Computed values

At the PET-OMat-S (machine-learned potential) level, trigonal AuGaTe2 [P3m1] (remark: without LO-TO splitting) shows a highest phonon wavenumber at q = 0 (without LO–TO splitting) of 184 cm^-1.

According to DFT (PBEsol), substitutional aluminum on the zinc site (Al_Zn) (site 2 of 2) in trigonal Cd2ZnSe3 [P3m1] (1 out of 6) has a length of lattice vector a of 4.196 Å, a unit-cell parameter c of 20.77 Å, an average distance from the impurity site to the 4 nearest atoms of 2.472 Å and a volume change per atom of 1.213 %.

According to r2SCAN+rVV10, the monoclinic CoAuC2Se2(010) surface [Pc] (slab thickness = 16.9 Å) (remark: doubtful: it includes the strain energy of another functional's geometry) has a surface formation energy of 0.56 J m-2.

At the DFT (PBEsol) level, the (001) surface of tetragonal cobalt(II) fluoride (CoF2) [P4_2/mnm] (slab thickness = 8.0 Å) shows a maximum spin magnetic moment on a single atom of 2.653 Bohr magnetons.

At the DFT (PBE) level, substitutional gallium on the lithium site (Ga_Li) in Heusler LiAg2In [Fm-3m] (1 out of 8) shows a near-Fermi-level density of states (DOS, window half-width ≈ 0.4 eV) of 0.279 states/eV per atom.

According to r2SCAN meta-GGA, Al substituting for Si (site 2 of 2) in R8 Si [R-3] (1 in 32) has a length of lattice vector a of 9.436 Å, a unit-cell parameter c of 5.667 Å, an average distance from the impurity site to the 4 nearest atoms of 2.473 Å and a volume change per atom of 0.322 %.

According to DFT (PBE), the orthorhombic Co2PtPd(110) surface [Pmmm] (slab thickness = 6.5 Å) has a mean nearest-neighbour distance of 2.585 Å, an extent of the slab's atomic coordinates along the surface normal of 4.412 Å and a smallest interatomic separation of 2.569 Å.

At the DFT (PBEsol) level, monoclinic MnFe2Ni3 [P2/m] shows a magnetization M of 1.49 Bohr magnetons per atom.

According to PBE+D4, the rhombohedral Li2Zn(11-20) surface [R3m] (slab thickness = 5.7 Å) has a near-Fermi-level density of states (DOS, window half-width ≈ 0.2 eV) of 0.450 states/eV per atom.

At the SCAN level, a 2D sheet of monoclinic ordered MoS1.5Se0.5 [Pm] (1-layer-thick film) (remark: doubtful: it includes the strain energy of another functional's geometry) shows a ΔEf of -0.89 eV per atom.

According to rVV10, a sheet of TiSnSe4 [P2/m] (2 layers) has an energy of cleavage of 0.42 J m-2.

According to r2SCAN+D3(BJ), a neutral tin-site vacancy (V_Sn) (next to 4 Sn) in monoclinic ordered Ge0.4Sn0.6 [C2/m] (30-atom host supercell) has a near-Fermi-level density of states (DOS, window half-width ≈ 0.4 eV) of 0.230 states/eV per atom.